Simulation summary

Within a fit to the RPA's screening (on r2SCAN's bands), HfSe2 (P-3m1) is found to have an inverse screening radius of 1.28 Å⁻¹.

Within r²SCAN, a chlorine interstitial in ScTaN2 (P6_3/mmc) (remark: with one N atom pushed out of its site, with the framework broken) is found to have a Cl binding energy (one added atom) of -8.55 eV.

Within r²SCAN, Tc2P3 (C2/m) is found to have a modulus of rigidity of 141 GPa and an E-modulus of 342 GPa.

Sr2Ga7Ge (P4mm) was studied in r2SCAN+rVV10, where its calculated density equals 5.85 g/cm^3, its decomposition energy ΔE_d (compound minus competing phases) equals 20 meV atom⁻¹, its E_coh per atom equals 3.38 eV atom⁻¹ and its DOS at E_F equals 0.23 per eV per atom.

Au2CdIn (Pm) was studied in r²SCAN, where its total magnetic moment per atom equals 0.00 μB/atom.

Ca(AsF6)2(001) (P-4m2) was studied in band alignment in G0W0 (on r2SCAN's bands), where its G₀W₀ ionisation potential (IP) equals 13.94 eV and its E_vac − E_CBM (G_0W_0) equals 2.77 eV.

CrCd8Ge7P16 (I-4) was studied in r2SCANh, where its calculated electronic band gap equals 1.08 eV.

Within r²SCAN, a neutral oxygen monovacancy in Mn2ScO4 (Imma) is found to have a total magnetic moment difference (cell with one vacancy minus perfect cell) of 0.00 μ_B.

Zn2Ta2O7 (C2/m) was studied in HSE06, where its total magnetic moment per atom equals 0.00 μB/atom.

Within r²SCAN, Y2Cd (I4/mmm) is found to have a ΔE_f of -0.25 eV atom⁻¹.

Within HSE06, arsenopyrite-type RuSbTe (P2_1/c) is found to have a calculated direct band gap of 1.28 eV. In experiments on it, the band gap is 0.5 eV (thermal gap, from data above 500 K, resistivity vs temperature).

BaBi2Nb2O9(110) (Cmc2_1) was studied in r²SCAN, where its E_surf equals 0.91 J m⁻².

Within r2SCAN+U+rVV10, Al2TeO6 (P42/mnm) is found to have a bulk elastic modulus of 232 GPa.

MnIr2 (I41/amd) was studied in r²SCAN, where its ΔE_f equals -0.29 eV atom⁻¹.

Ca2VO4Br (Pbcm) was studied in DD-r2SCANH with spin-orbit coupling, where its offset of the lowest direct gap above the band gap computed with DD-r²SCANH equals 0.02 eV.

Within learned potential, on a structure that it relaxed and DFT didn't, Fe2Al3Si(111) (Fd-3m) (slab: large) is found to have a ΔE_H* (MLFF energy and relaxation, not DFT-relaxed) of -0.78 eV, a ΔE_N* (MLFF energy and relaxation, not DFT-relaxed) of -2.27 eV and an E_ads(H) − E_ads(N) from an MLIP (MLIP-relaxed structure, no DFT relaxation) of 1.49 eV.

CaAsS3 (P2_1/c) was studied in r2SCAN+rVV10, where its calculated density equals 3.06 g/cm^3, its decomposition energy ΔE_d (compound minus competing phases) equals 48 meV atom⁻¹ and its E_coh per atom equals 3.93 eV atom⁻¹.

K4TeO4 (P-1) was studied in HSE06, where its calculated electronic band gap equals 3.09 eV.

Within an optimally tuned hybrid (PBE-based), CsAgHfSe3 (Cmcm) is found to have a short-range HFX fraction α_SR (tuned) of 28.4 % and a position variance ⟨r²⟩ − ⟨r⟩² of the tuning Wannier function of 2.99 Å².

Ag16Cd8IrSi7O32 (P1) was studied in r²SCAN, where its total magnetic moment per atom equals 0.00 μB/atom.

Within the study of a defect in HSE06 (with r2SCAN's lattice and size correction), a germanium-on-bismuth substitution in Bi2O2S (Pnnm) is found to have a donor level below the CBM (HSE06) of 0.23 eV, a HSE06 defect acceptor level above the VBM of 1.42 eV and a deepest defect level from the nearest band edge (HSE06) of 0.53 eV.

Within r²SCAN, a neutral gallium monovacancy in Ho2Ru3Ga9 (Cmcm) (Ga-rich limit) is found to have an energy of formation of 1.88 eV.

Within r²SCAN, pyrochlore Nd2Ir2O7 (spin polarization neglected) is found to have a ΔE_f of -2.19 eV atom⁻¹.

Within r2SCAN, from the Fermi surface, Rh2TaGa (I4/mmm) is found to have a directionally averaged Drude plasma energy of 3.00 eV.

Within r²SCAN, BaGa12O19(10-12) (P6_3mc) (remark: may be polar) is found to have an E_surf of 1.84 J m⁻².

Within r²SCAN, SrLa2O4 (Pnma) is found to have a ΔE_f of -3.44 eV atom⁻¹.

Ba3SnN (Imma) was studied in r²SCAN, where its calculated density equals 5.25 g/cm^3, its decomposition energy ΔE_d (compound minus competing phases) equals 63 meV atom⁻¹, its E_coh per atom equals 3.50 eV atom⁻¹ and its DOS at E_F equals 0.64 per eV per atom.

NaPd2Ag (I4/mmm) was studied in r²SCAN, where its modulus of rigidity equals 36 GPa and its E-modulus equals 95 GPa.

Within r²SCAN, Ti2CrRh(212) (P4/mmm) is found to have an E_surf of 2.53 J m⁻².

LaYO2(O2) (Cm) was studied in r²SCAN, where its calculated density equals 5.71 g/cm^3, its decomposition energy ΔE_d (compound minus competing phases) equals 29 meV atom⁻¹ and its E_coh per atom equals 6.38 eV atom⁻¹.

Within HSE06, BaSr3Hf4O12 (P4/mmm) is found to have a ΔE_f of -3.43 eV atom⁻¹.

ScGaO3 (C2/m) was studied in HSE06, where its calculated direct band gap equals 5.31 eV and its calculated E_g (with SOC) equals 5.31 eV.